B2 MgLa | WC | N(E) within ~0.2 eV of EF: 0.983 states/eV per atom | Fermi-surface average of vF: 3.742 10⁵ m/s